First-principles data

(111) surface of silicon with every outermost atom terminated by a single hydrogen atom, etch step (*Si)GeHCl2 + H2O(g) → *SiH + GeHCl2(OH)(g) (H2O breaking the last Ge-Si back bond), lateral cell size: 1.15 nm² / transition-state theory on HSE06-D3(BJ)//r2SCAN+rVV10 with a CCSD(T) cluster correction (remark: r2SCAN+rVV10 missed its lab check on barriers) / log10 of the rate of crossing the barrier in s⁻¹ (from the gas at 1 Torr, per free site, 25 °C) -32.5 / log10 of the rate of crossing the barrier in s⁻¹ (from the gas at 1 Torr, per free site, 250 °C) -17.6 / log10 of the rate of crossing the barrier in s⁻¹ (from the gas at 1 Torr, per free site, 600 °C) -9.6 / log10 of the rate constant of crossing the barrier in s⁻¹ (from the adsorbed state, 25 °C) -26.6 / log10 of the rate constant of crossing the barrier in s⁻¹ (from the adsorbed state, 250 °C) -10.6